Computed values

Formula, Space group, Method, Mean Bader basin volume (Nb) [Å³], Mean Bader basin volume (Mo) [Å³], Mean Bader basin volume (Sb) [Å³]
niobium molybdenum antimonide (Nb5MoSb2), "P-4m2, #115", DFT (r2SCAN), 16.2, 18.4, 22.4